transition-state theory with Eckart tunneling on ωB97M-V//ωB97X-D3(BJ) gives the gas-phase ligand exchange BCl(CH2CH3)2 + Zn(C2H5)2 → B(CH2CH3)3 + Zn(C2H5)Cl (remark: not checked against measurements; overstated, as the saddle lies below the reactants) a decadic logarithm of the fraction of reactive collisions in the infinite-pressure limit at 100 °C of -7.7, a decadic logarithm of the fraction of reactive collisions in the infinite-pressure limit at 200 °C of -7.5, a decadic logarithm of the fraction of reactive collisions in the infinite-pressure limit at 300 °C of -7.4 and a decadic logarithm of the fraction of reactive collisions in the infinite-pressure limit at 400 °C of -7.3.

transition-state theory with Eckart tunneling on ωB97M-V//ωB97X-D3(BJ) gives the gas-phase proton-transfer reaction AlH(CH₃)₂ + PH₃ → AlH(CH₃)(PH₂) + CH₄ (remark: this method missed its lab check on rates) a decadic logarithm of the fraction of reactive collisions in the infinite-pressure limit at 100 °C of -17.4, a decadic logarithm of the fraction of reactive collisions in the infinite-pressure limit at 200 °C of -14.7, a decadic logarithm of the fraction of reactive collisions in the infinite-pressure limit at 300 °C of -12.8 and a decadic logarithm of the fraction of reactive collisions in the infinite-pressure limit at 400 °C of -11.5.

transition-state theory with Eckart tunneling on ωB97M-V//ωB97X-D3(BJ) gives the gas-phase ligand exchange Ru(CH3)Cp(CO)2 + SiH3N(CH3)2 → Ru(N(CH3)2)Cp(CO)2 + SiH3CH3 (remark: not checked against measurements) a decadic logarithm of the fraction of reactive collisions in the infinite-pressure limit at 100 °C of -41.9, a decadic logarithm of the fraction of reactive collisions in the infinite-pressure limit at 200 °C of -34.6, a decadic logarithm of the fraction of reactive collisions in the infinite-pressure limit at 300 °C of -29.8 and a decadic logarithm of the fraction of reactive collisions in the infinite-pressure limit at 400 °C of -26.4.

transition-state theory with Eckart tunneling on ωB97M-V//ωB97X-D3(BJ) predicts that the gas-phase abstraction by O from Cu(acetylacetonate)2, giving Cu(CH₃C(O)CHC(CH₂)O)(acetylacetonate) + OH (acac: acetylacetonate) (remark: not checked against measurements) has a log10(k∞/k_coll) at 100 °C, quartet path of -5.0, a log10(k∞/k_coll) at 200 °C, quartet path of -4.6, a log10(k∞/k_coll) at 300 °C, quartet path of -4.2 and a log10(k∞/k_coll) at 400 °C, quartet path of -4.0.